Simulation summary

formula, space group, system, method, remark, result
Ba3Ga2O6, "R-3c, #167", -, DFT (r2SCAN), -, harmonic mean of the directional hole effective masses 2.979 m_0
LuO7Ti2Y, "C2, #5", -, LMBJ, doubtful, harmonic mean of the directional hole effective masses 2.916 m_0
P4Rb4TiZr, "I222, #23", -, DFT (LDA), -, harmonic mean of the directional hole effective masses 0.351 m_0
AgFPbSe, "P4/nmm, #129", -, DFT (LDA), -, harmonic mean of the directional hole effective masses 0.508 m_0
Cs2CoSeSF, Cm, "+2% uniaxial strain along [11-20], other dimensions held", DFT-PBEsol, doubtful, harmonic mean of the directional hole effective masses 2.751 m_0
post-perovskite CaO3Pt, -, -, LMBJ, -, harmonic mean of the directional hole effective masses 2.520 m_0
SnSiO4, Cmmm, -, mBJ, -, harmonic mean of the directional hole effective masses 1.691 m_0
BiMn2Na3O6, "C2, #5", -, DFT (r2SCAN), doubtful, harmonic mean of the directional hole effective masses 1.926 m_0
LiAg3HfTe4, P-43m, -, DFT (r2SCAN), -, harmonic mean of the directional hole effective masses 0.469 m_0; isotropic shear modulus μ (Hill approximation) 11.73 GPa; E_VRH 31.02 GPa; elastic stiffness constant C11 46.33 GPa; elastic stiffness constant C12 20.45 GPa
Al3GaInSb5, "Cm, #8", +0.8% (001) biaxial strain, DFT (r2SCAN), -, harmonic mean of the directional hole effective masses 0.150 m_0; strain energy E_s 1.053 meV per atom; mean in-plane stress (negative in compression) 0.693 GPa
Bi2Ge2S2Te3, "R3m, #160", -, r²SCAN+rVV10, -, harmonic mean of the directional hole effective masses 0.417 m_0
C6CoCu3N6, "P-31m, #162", -, revTPSS, -, harmonic mean of the directional hole effective masses 1.791 m_0
CdCs2GeTe4, "I-42m, #121", -, DFT-PBEsol, -, harmonic mean of the directional hole effective masses 0.466 m_0
GeN4Y2Zn, "I-42m, #121", -, N12, -, harmonic mean of the directional hole effective masses 1.666 m_0; isotropic shear modulus μ (Hill approximation) 35.12 GPa; E_VRH 96.41 GPa; elastic stiffness constant C11 160.9 GPa; elastic stiffness constant C12 107.7 GPa
KLiO4Zn3, "Cm, #8", -, DFT (r2SCAN), -, harmonic mean of the directional hole effective masses 1.119 m_0
AlH6KOs, "P312, #149", -, MS2, doubtful, harmonic mean of the directional hole effective masses 6.973 m_0
WO3 (tungsten trioxide), "P-42_1m, #113", "uniaxial [001] strain of -2.4%, laterally clamped", LAK, doubtful, harmonic mean of the directional hole effective masses 1.692 m_0
Al2GeMgO6, "R3, #146", -, DFT-PBEsol, -, harmonic mean of the directional hole effective masses 2.072 m_0
AgCr2O8Sc, "I-4m2, #119", 8 GPa, mBJ, -, harmonic mean of the directional hole effective masses 2.131 m_0
Mg2STe6Zn5, "Cm, #8", -, DFT-PBEsol, -, harmonic mean of the directional hole effective masses 0.376 m_0
Al2BaGa2O7, "P6_3/m, #176", 4.5 GPa, TASK, -, harmonic mean of the directional hole effective masses 2.231 m_0
Ba3GeSe4, P4/mmm, on the lattice of Ba3GeS4, DFT-PBEsol, -, harmonic mean of the directional hole effective masses 0.257 m_0; 50th-percentile optical transition energy 3.483 eV
CdZn4Se5, I-4m2, on the lattice of PbZn4Se5, TASK, -, harmonic mean of the directional hole effective masses 0.356 m_0
Hg2Pb2S3Te, "R3m, #160", -, DFT-PBEsol, doubtful: the gap is so narrow that the bands may be inverted, harmonic mean of the directional hole effective masses 0.689 m_0